Simulation summary

When the initial uptake of tricarbonyl(trimethylenemethane)ruthenium after the inhibitor trimethoxy(propyl)silane (100 Pa; a layer with a one-molecule gap in each cell wherever it stays) on bare C54-TiSi2(001) vs. a-SiO2 (4.1 OH/nm²) (precursor supplied at 10 Pa) is calculated with transition-state theory on rev-vdW-DF2//r2SCAN+rVV10 (no better than guessing on published processes) (remark: this method missed its lab check on sticking probabilities; first steps on ideal surfaces, not a film's selectivity; one patch of a glass that a learned potential made; the limits are for a further step that takes 1 s or no time; the reference surface relaxed to a lower form; the slab has a lower form; this approach missed its lab check on selectivity; uptake on TiSi2(001) is rough), the lower limit of log10 of the uptake rate on TiSi2(001) over that on SiO2 (250 °C) is 7.9, the lower limit of log10 of the uptake rate on TiSi2(001) over that on SiO2 (350 °C) is 7.5, the upper limit of log10 of the uptake rate on TiSi2(001) over that on SiO2 (250 °C) is 10.3 and the upper limit of log10 of the uptake rate on TiSi2(001) over that on SiO2 (350 °C) is 11.6.